Calculated properties

When gallium arsenide (GaAs) (space group #194) is calculated with revTPSS, the density of states at the Fermi level is 0.398 states/eV per atom, the mean Fermi velocity is 8.695 10⁵ m/s and the energy relative to the zinc blende structure is 271.5 meV/atom.